Calculated properties

binary-encounter-Bethe (BEB) theory on G0W0 levels//ωB97X-D3(BJ) gives gaseous PH2Me (name: methylphosphine) (remark: this method missed its lab check) a maximum total electron ionization cross section σ$_{max}$ of 7.88 Å².
DD-r2SCAN gives N at the O position neighboring H in an interstitial position in beta-Ga$_2$O$_3$ (at the O site with 3 Ga neighbors (average distance 1.87 Å), spin moment 1 μB in the +1 charge state and 0 μB in the 0 charge state, with the +1 charge state in a metastable structure) (remark: one charge is never the lowest (negative U)) a ΔQ in the one-dimensional configuration coordinate diagram (+1/0) of 3.49 amu^½ Å and a maximum ionic displacement between the +1 and 0 charge states of 0.25 Å.
r2SCAN on HSE06 geometries gives S at the O position neighboring Y at the Hf position in monoclinic HfO$_2$ (space group No. 14) (charge 0, spin 1/2, on the O site with 3 Hf at a mean 2.08 Å, about C1 symmetry, nucleus: O with 3 Hf at 2.11 to 2.24 Å and 1 Y at 2.32 Å, 2.92 Å from the atom with the most spin) (remark: this charge is never the stable one) a C$_Q$(¹⁷O) of 0.51 MHz and a N↑ − N↓ in the atom's Voronoi cell of 0.041 electrons.
HSE06 ΔSCF on r2SCAN geometries gives an O atom (neighbours Ga at 1.89 Å (which has 6 O), In at 2.06 Å (5 O), In at 2.11 Å (5 O)) in amorphous In-Ga oxide (In:Ga = 1:2) (defect-free, quenched sample 3) (remark: not checked against measurements; a learned potential made the glass) an O 1s BE shift vs. mean O BE of the defect-free film of -0.45 eV.
transition-state theory with Eckart tunneling on ωB97M-V//ωB97X-D3(BJ) gives the gas-phase protolysis TaH3Cp2 + CH3CH2OH → TaH3(CH3CH2O)Cp + CpH (remark: this method missed its lab check on rates; part of the path wasn't followed, so the barrier may be higher) a log10(k$_∞$/cm³ molecule⁻¹ s⁻¹) at 100 °C of -33.2, a log10(k$_∞$/cm³ molecule⁻¹ s⁻¹) at 200 °C of -29.3, a log10(k$_∞$/cm³ molecule⁻¹ s⁻¹) at 300 °C of -26.7 and a log10(k$_∞$/cm³ molecule⁻¹ s⁻¹) at 400 °C of -24.8.
TASK gives the S_C defect near the polar-face SiO$_2$/4H-SiC interface (within the 4H-SiC layer, 1.2 Å from its Si-polar (0001) face adjoining SiO$_2$ at interface 1, site bonded to 4 Si) (remark: one site in one model; the same calculation in HSE06 missed its lab check) an effective correlation energy U for defect charge q = +1 of -0.07 eV.
transition-state theory with Eckart tunneling on ωB97M-V//ωB97X-D3(BJ) predicts that the gas-phase addition WO2Cl2 + GeH4 → W(GeH3O)(OH)Cl2 (remark: not checked against measurements; needs a change of spin, so may be far slower; may be far slower at low pressure; a path in another spin may be far faster; strong spin-orbit coupling is left out) has a base-10 logarithm of the high-pressure-limit probability of reaction per collision on the singlet potential energy surface at 100 °C of -35.3, a base-10 logarithm of the high-pressure-limit probability of reaction per collision on the singlet potential energy surface at 200 °C of -28.7, a base-10 logarithm of the high-pressure-limit probability of reaction per collision on the singlet potential energy surface at 300 °C of -24.4 and a base-10 logarithm of the high-pressure-limit probability of reaction per collision on the singlet potential energy surface at 400 °C of -21.3.
PBEsol on r2SCAN geometries predicts that tin on the titanium sublattice at the γ$_{us}$ configuration for (10$\bar{1}$0) slip by 1/3[$\bar{1}$2$\bar{1}$0] in Ti (space group No. 194) (remark: not checked against measurements) has an E$_{seg}$ at the site nearest the fault plane, negative for binding of 0.001 eV and a ΔE$_{seg}$ (most favorable site near the fault, negative = segregation favored) of -0.195 eV.
DFT (r2SCAN) predicts that InAs (space group No. 216) (stretched along [221], otherwise unconstrained) has an In-As bond length (most elongated bond of this type) under a tensile strain of 12.5% of 2.825 Å, an In-As bond length (most elongated bond of this type) under a tensile strain of 15% of 2.873 Å, an In-As bond length (most elongated bond of this type) under a tensile strain of 17.5% of 2.924 Å, an In-As bond length (most elongated bond of this type) under a tensile strain of 20% of 2.988 Å, an In-As bond length (most elongated bond of this type) under a tensile strain of 22.5% of 3.053 Å and an In-As bond length (most elongated bond of this type) under a tensile strain of 25% of 3.233 Å.
binary-encounter-Bethe (BEB) theory on G0W0 levels//ωB97X-D3(BJ) predicts that gaseous H2O2 (name: hydrogen peroxide) (remark: not checked against measurements) has a total EI cross section (100 eV) of 4.16 Å², a total EI cross section (200 eV) of 3.62 Å², a total EI cross section (500 eV) of 2.29 Å² and a total EI cross section (1000 eV) of 1.43 Å².
ωB97M-V/C-PCM//B3LYP-D4 gives Si-O bond breaking by OH⁻(aq) in SiO$_2$ modeled as a SiF$_3$-OSi(OH)$_3$ cluster (1 explicit waters beyond the reactants, c(etchant) = 1 mol/L, associative) (remark: this method missed its lab check; the change with temperature is unreliable; with so few waters the barrier may be far off) a lg(k/s⁻¹) per bond from Eyring theory at 80 °C and c(etchant) = 1 mol/L of -0.5.
r2SCAN+rVV10 on rev-vdW-DF2 geometries gives an ordered monolayer of the carboxylic acid C11H5F17O2 (R-COOH → RCOO* + H*, R = 1H,1H,2H,2H-perfluorodecyl, H* on a surface anion) on pristine GaN(10$\bar{1}$0) (3.04 molecules per square nanometre, with 1 in the computational cell) (remark: not checked against measurements) a ΔE$_{rxn}$ per molecule (vs uncoated surface + gas, negative if favourable) of -4.67 eV.
RPBE on r2SCAN geometries predicts that Sc solute in WSi$_2$ (space group No. 139) (rich limits from the elemental reference phases or the onset of spontaneous vacancy formation, neglecting secondary compound phases) (remark: the same calculation in r2SCAN missed its lab check; may not be converged with the cell's size; this route is in doubt) has an activation energy for W-vacancy-mediated diffusion at equilibrium under W-rich conditions, referenced to the most stable site of 9.15 eV and an activation energy for W-vacancy-mediated diffusion at equilibrium under Si-rich conditions, referenced to the most stable site of 8.19 eV.
r2SCAN+rVV10 gives 4 layers of GaS stacked AbbA BccB CbbC BccB (anion sites in capitals) (sites labeled bottom to top, uppercase for anions and lowercase for cations) a fixed lattice constant (a = a$_{monolayer}$) of 3.576 Å.
DFT (r2SCAN) gives an In atom (bonded to 6 O at 2.11 to 2.59 Å) in amorphous mixed oxide of indium, gallium and zinc in the atomic proportions 3:2:1 (defect-free, melt-quenched sample 6) (remark: such values missed their lab check, which had only other elements; a learned potential made the glass) a ¹¹⁵In quadrupolar coupling constant C_Q of 178 MHz and an asymmetry parameter η of the electric field gradient tensor of 0.63.
hybrid DFT (HSE06) gives Ir at the Zn position in ZnO (charge +2, spin 1/2, about Cs symmetry, nucleus: O with 4 Zn at 1.94 to 1.98 Å, 3.93 Å from the atom with the most spin) (remark: sensitive to the k-mesh; rough, as it's sensitive to the k-mesh) a ¹⁷O hyperfine coupling (A$_{xx}$ + A$_{yy}$ + A$_{zz}$)/3 of -3.56 MHz and a ¹⁷O anisotropic HFCC A$_{aniso}$ (A∥ = A$_{iso}$ + 2A_aniso) of -1.12 MHz.
hybrid DFT (HSE06) predicts that N_O with added H near the a-Al$_2$O$_3$/a-In$_3$GaZn$_2$O$_8$ interface (6.9 angstroms inside the In$_3$GaZn$_2$O$_8$ (amorphous) from interface 1) (remark: one site in one model; the glass itself may hold the carrier; includes a wider rearrangement of the stack; an unsure charge correction; its depth differs with its charge; this method missed its lab check) has a trap energy E$_T$ − E$_V$ for the +6/+5 transition, with respect to the a-In$_3$GaZn$_2$O$_8$ valence band of 1.60 eV and a trap energy E$_T$ − E$_V$ for the +5/0 transition, with respect to the a-In$_3$GaZn$_2$O$_8$ valence band of 1.62 eV.
DFT (PBEsol) gives perovskite CaTiO3 with 1 Zn for Ti and 2 Ta for Ti in 8 formula units (lowest arrangement found, stress-free, space group P1, pseudocubic axes a ≤ b ≤ c, single domain at 0 K and fixed strain) (remark: the same calculation in r2SCAN+rVV10 missed its lab check; the cell is polar, so this may be a frozen ferroelectric's response; r2SCAN+rVV10 overestimates undoped CaTiO3's permittivity) a large-signal ε$_r$ (E ∥ b, ±1 MV/cm) of 137, an electric-field-induced polarisation at 1 MV/cm along the stiffer of +b and −b of 10.12 μC cm⁻², a stored energy density U under an electric field of 1 MV/cm in the less polarizable sense along b of 4.12 J/cm³, an induced polarisation along the b axis at 1 MV/cm (softer polarity) of 13.97 μC cm⁻² and a stored energy density at 1 MV/cm along the b axis for the softer field polarity of 3.99 J/cm³.
ωB97X-D3(BJ) predicts that the transition state for gas-phase ligand exchange between NbH$_2$F$_3$ and SiH$_4$ to give NbH$_3$F$_2$ and SiH$_3$F (along the singlet reaction coordinate) has an imaginary frequency ν‡ (absolute value) of 194 cm-1, a d(Nb–Si) of the additional bond between the reactants of 3.00 Å, a Mayer bond order (MBO) of the additional Nb–Si bond linking the reactants of 0.27 and a Hirshfeld fragment charge (first reactant) of 0.01 e.
BEEF-vdW on rescaled rev-vdW-DF2 geometries gives Rh substituting for one Si atom in the top layer of the Ni/Si-terminated NiSi(010) surface (axis convention b < a < c) (remark: the same calculation in rev-vdW-DF2 missed its lab check on pure metals) an E$_f$(Rh_Si) with respect to solid Rh and Si of 0.72 eV and an E$_{seg}$ (vs. equivalent site 5.0 Å deep, negative when this site is preferred) of -1.00 eV.
DFT (r2SCAN) predicts that F at the O position neighboring antisite Si on the Hf sublattice in HfSiO$_4$ (space group No. 141) (net charge -1 e) has a net Bader charge of one silicon atom located 1.3 Å from the centre of the defect of 1.77 e, a net Bader charge of one oxygen atom located 2.4 Å from the center of the defect, for the lower-valued of 2 kinds of site there of -1.59 e, an O QTAIM charge (single atom, 2.4 Å from the defect centre, higher-valued of 2 site types there) of -1.47 e, a net Bader charge of one oxygen atom located 2.5 Å from the centre of the defect of -1.48 e, a q$_{Bader}$(O) averaged over 2 atoms 2.6 Å from the defect center of -1.47 e and a net Bader charge of one silicon atom located 2.9 Å from the centre of the defect of 3.19 e.
r2SCAN+rVV10 gives the reaction Sc* + 3 F* + THF(g) → Sc vacancy + ScF3(THF)(g) at a top Sc atom (originally bonded to 5 F) on ScF3(100) at its fivefold site (1.62 nm² cell) (remark: not checked against measurements; includes a rearrangement of the surface; the vacancy's form may be peculiar to r2SCAN+rVV10) an energy change of the overall reaction per etched atom of 3.88 eV.
r2SCAN with a full core hole predicts that an O atom (neighbours Zn at 1.94 Å (which has 4 O), Zn at 2.06 Å (4 O), In at 2.15 Å (5 O), In at 2.21 Å (5 O)) in amorphous mixed oxide of indium, gallium and zinc in the atomic proportions 4:2:3 (quenched structure 5, no defects, broadening of 1 eV, energy axis shifted so the ZnO peak matches experiment) (remark: such values missed their lab check; a learned potential made the glass) has an O K-edge XAS peak position (5th of 5 peaks) of 546.4 eV.
DFT (r2SCAN) predicts that a Ga atom (bonded to 4 O at 1.86 to 1.90 Å) in amorphous mixed oxide of indium, gallium and zinc in the atomic proportions 5:1:3 (defect-free, melt-quenched sample 6) (remark: such values missed their lab check; a learned potential made the glass) has a NQCC C_Q for Ga-71 of 18.6 MHz and an asymmetry parameter η of the electric field gradient tensor of 0.45.